Simulation summary

formula, space group, case, theory, remark, result, experiment
In2MgY3, P-3m1, -, "r²SCAN, for the best-conducting or the mean polarisation", above a zero of ε1 at 0.51 eV that is too damped to count, energy of the lowest-lying plasmon mode for the most conducting or the mean polarization 12.35 eV, -
CuTi2Si2, C2/m, -, r²SCAN, -, ΔHf -0.63 eV/atom, -
MgHg4Te5, I-4m2, -, r²SCAN, -, net magnetic moment μ 0.00 Bohr magnetons per atom, -
Sc5Sb4S, I4/m, -, r²SCAN, -, ΔHf -1.28 eV/atom, -
Zn4Si2O7(OH)2·H2O, Imm2, -, DD-r²SCANH with spin-orbit coupling, -, minimum direct energy gap less the fundamental gap with the dielectric-dependent hybrid DD-r²SCANH 0.25 eV, -
stannite CdCu2GeS4, -, -, DD-RSH-CAM with spin-orbit coupling, -, computed lowest direct band-to-band transition energy minus band gap in DD-RSH-CAM 0.00 eV, -
NbMnSi, P-62m, -, "r²SCAN, with independent particles", -, film extinction coefficient at 193 nm 2.07; film refractive index at 193 nm 2.01; film thickness required to reach an optical density of 3 at 193 nm 51 nm, -
BaGa2SiSe6, P1, -, "strained cells' levels (r²SCAN, without spin-orbit coupling)", -, electron DP constant 2.3 eV, -
GaInZnTe4, I-4, -, HSE06, -, computed band gap 1.84 eV, -
Ca6Fe7V3O24, I-43d, -, "r²SCAN+U with the gap of HSE06, with independent particles", -, film extinction coefficient at 248 nm 0.68; film refractive index at 248 nm 2.62, -
MoLa3O6, R-3, -, Boltzmann equation in the hybrid HSE06, -, "relative coherence contribution to the lattice thermal conductivity at 300 K (BTE, HSE06) 5.65 %; mean relative phonon linewidth at 300 K (HSE06) 2.1 %", -
AlY9Ge3S21, R3, -, r²SCAN, without LO-TO splitting, maximum zone-center phonon frequency (no LO-TO splitting) 425 cm-1, -
Pb4KS5 (3 1 0), I4/m, -, r²SCAN+rVV10, -, E_vac − EF 4.68 eV, -
orthorhombic Mo3Lu2O12 (1 0 0), -, -, r²SCAN, -, surface formation energy 0.40 J m⁻², -
InBi4Se7, P-3m1, -, r²SCAN+rVV10, -, calculated density 7.32 g/cm^3; formation energy ΔEcp relative to the most competing phases 39 meV atom⁻¹; cohesive energy 3.07 eV/atom; D(EF) 0.63 per eV per atom, -
V3CP, Cmcm, -, r²SCAN, -, net magnetic moment μ 0.00 Bohr magnetons per atom, -
Mo3Ta3N4, P4mm, -, "r²SCAN+rVV10, from the optical spectrum", -, intraband plasma energy ħω_p 4.97 eV, -
Lu2BaO4, Cmcm, -, PBE0, -, εs 18.8, -
MoSc2O6, P321, "temperature: 900, bands: hse06, carriers: electrons, doping: 19", r²SCAN's bands fitted to HSE06's (with spin-orbit coupling), -, SOC-included HSE06 gap of the input bands 3.65 eV, -
AlAgCl4, I-4, -, r²SCAN, -, ΔHf -1.42 eV/atom, -
Sn2ZnHgSb4 (1 0 0), I-4, -, r²SCAN+rVV10, -, surface formation energy 0.52 J m⁻², -
chalcopyrite ZnGeSb2 (1 1 4), -, -, PBEsol, -, surface formation energy 0.56 J m⁻², -
cubic SnO2, Pa-3, -, r²SCAN+rVV10, -, ΔHf -1.87 eV/atom, "SnO2 (tetragonal, P42/mnm): formation enthalpy -577.63 kJ/mol (298 K)"
Sc4TlN3, P63/mmc, -, "the Boltzmann equation for a metal (r²SCAN, scaled by Ziman's formula, with PBEsol's spin-orbit correction)", -, "phonon-limited resistivity at 77 K from the Ziman formula (r2SCAN, including any spin-orbit correction) 1.68 micro-ohm cm", -